crystal & symmetry & system & functional & remark & result \\
\hline
bare Ru(0001) & - & reaction Ru(dmbd)(CO)3 → Ru(dmbd)(CO)2* + CO* (Ru(dmbd)(CO)3 = tricarbonyl(2,3-dimethylbutadiene)ruthenium) at a full inhibitor layer of aniline (bound by aniline → C6H6N* + ½ H2; 1.9 per nm²), 1.57 nm² cell & r2SCAN+rVV10 & not checked against measurements; the top may be a constrained point on the way into the layer & transition-state level, with the zero of energy at the separated reactants -0.55 eV \\
gaseous MoO2Cl(OEt) & - & name: chloro(ethoxo)dioxomolybdenum & CCSD(T)//ωB97X-D3(BJ) & not checked against measurements; the ion is at best metastable & first adiabatic ionization energy 10.59 eV \\
N(CH$_{3}$)$_{2}$ adlayer on Al-terminated Al$_{3}$Ta(110) & - & slab cell with a surface area of 1.4 nm² & RPBE//rev-vdW-DF2 & not checked against measurements; lies above a mixture of thinner and denser layers in rev-vdW-DF2 & ΔE$_{f}$ per adsorbate at θ = 5.0 nm⁻² (ref. CH$_{4}$(g), NH$_{3}$(g), H$_{2}$(g)) 2.44 eV \\
NiSi(111) surface reaction SiHN(C(CH$_{3}$)(NCH(CH$_{3}$)$_{2}$))(CH(CH$_{3}$)$_{2}$) → iPr-amd + SiH (Ni/Si termination, all species adsorbed) & - & iPr-amd: N,N'-diisopropylacetamidinate & RPBE//rev-vdW-DF2 & the surface itself rearranges; the saddle has no imaginary mode on a rigid slab & activation energy (E$_{a}$) relative to the adsorbed reactant state 0.67 eV \\
gaseous SbHI & - & name: hydridoiodoantimony & ωB97M-V//ωB97X-D3(BJ) & not checked against measurements & first adiabatic ionization energy 8.16 eV \\
hexagonal La2O3 & P-3m1 & Sb on La's site, in its lowest form at each charge & r2SCAN meta-GGA & not checked against measurements & transition level ε(0/2+) measured from the VBM 1.71 eV; pressure coefficient of ε(+2/0) − E$_{V}$ -8 meV/GPa; pressure coefficient of E$_{C}$ − ε(+2/0) 10 meV/GPa \\
perovskite SrTiO3 with 1 Ga for Ti and 1 Nb for Ti in 8 formula units & - & lowest arrangement found, stress-free, space group P1 & DD-PBE0 on r2SCAN+rVV10 geometries & not checked against measurements & calculated electronic band gap 3.53 eV \\
cleavage of the Si-N bond in SiH$_{3}$-NHSiH$_{3}$ (a model cluster for hydrogen-rich silicon nitride or polysilazane) by aqueous HF & - & associative attack at 1 molar etchant, with 3 more water molecules included explicitly & r2SCAN-D4/SMD//B3LYP-D4 & this method missed its lab check; ωB97M-V's Si-N barriers are far below those from measured etch rates & Δ‡G at 25 °C (greatest increase from the reactants or any preceding local minimum) 57.5 kJ/mol; log₁₀(k$_{TST}$/s⁻¹) per bond (25 °C, [etchant] = 1 M) 2.7 \\